DFT results

compound	system	functional	remark	result
Ru(0001) (clean surface)	N atom (bonded to 2 C, and to Ru of the surface) of intact adsorbed pyridine, 0.99 nm⁻² coverage	PBEsol ΔSCF on r2SCAN+rVV10 geometries	its lab check passed, but had no case like this	N 1s BE (vs. E_F, one-point calibration to experiment) 398.25 eV
gas-phase reaction Mn(acac)2 + H2O → Mn(OH)(acac) + Hacac	acac: acetylacetonato	ωB97M(2)//PBE0-D3(BJ)	not checked against measurements	reaction enthalpy at 298 K 108.7 kJ mol⁻¹
H-transfer step from adsorbed BH2N(CH3)2 to the Mo(110) surface, BH2N(CH3)2* → BHN(CH3)2* + H*	-	harmonic transition-state theory on rev-vdW-DF2	this method missed its lab check on barriers	decadic logarithm of the forward rate coefficient in s⁻¹ at 200 °C 9.4; decadic logarithm of the forward rate coefficient in s⁻¹ at 300 °C 10.2; decadic logarithm of the forward rate coefficient in s⁻¹ at 400 °C 10.8; log10 of the reverse rate coefficient in s⁻¹ per surface site at 300 °C, for unit coverages of the reacting species 8.7; log10 of the reactive uptake coefficient per gas-surface collision at T = 300 °C 0.0
surface reaction H2O_ads → OH_ads + H_ads on Ir(111) with 5.8 × 10¹⁴ cm⁻² of preadsorbed O	supercell area of 1.03 nm²	RPBE//rev-vdW-DF2	any barrier to entering the layer is left out	E_a,app (from the gas-phase reactant) 0.84 eV